Computed values

DFT (r2SCAN) run on Al2NTi2 in R-3m finished: formation energy = -1.0 eV per atom
DFT (PBEsol) run on Hf2O in P-3m1 finished: formation energy = -1.8 eV per atom
MACE-MPA-0 (machine-learned potential) run on La4PSe2Te in P2/m finished: formation energy = -1.8 eV per atom
DFT (r2SCAN) run on Er2SbSe in R-3m (remark: doubtful: the cells may be in different spin or electronic states, so their differences needn't come from the stated change) finished: formation energy = -1.7 eV per atom
DFT (r2SCAN) run on SrSbO2Cl in P21/m finished: formation energy = -2.3 eV per atom
r2SCAN-L run on AuIn2 in I4/mcm (remark: doubtful: it includes the strain energy of another functional's geometry) finished: formation energy = -0.2 eV per atom; vs measured: AuIn2 (Fm-3m): formation enthalpy = -18 kcal/mol (298.15 K)
hybrid DFT (HSE06) run on V4Mo2MnFe in Pmm2 finished: formation energy = 0.2 eV per atom
SevenNet-l3i5 (machine-learned potential) run on Sc3BiSe2 in Immm finished: formation energy = -1.3 eV per atom
PET-MAD-S 1.6 (machine-learned potential) run on BaHgSnSr in P4/mmm, (2+2) SL finished: formation energy = -0.7 eV per atom
vdW-DF3-opt1 run on S2SeTeZr2 in Pm, (1+1) SL finished: formation energy = -1.4 eV per atom
DFT (r2SCAN) run on Fe2RbSe2 in I4/mmm (remark: doubtful: it includes the strain energy of another functional's geometry) finished: formation energy = -0.6 eV per atom
AM05 run on VW3 in Immm (remark: doubtful: it includes the strain energy of another functional's geometry) finished: formation energy = -0.1 eV per atom
rMS-RPBEl run on Au3Hf2Rh in P4mm finished: formation energy = -0.8 eV per atom
optPBE-vdW run on BaCaSi4 in P6/mmm, (2+2) SL finished: formation energy = -0.3 eV per atom
AM05 run on CsCu2RbSSe in Cm, (2+2) SL (remark: doubtful: it includes the strain energy of another functional's geometry) finished: formation energy = -0.7 eV per atom
DFT (PBEsol) run on Ca4Ge2LaLuN2 in P4/mmm, (1+1) SL finished: formation energy = -1.0 eV per atom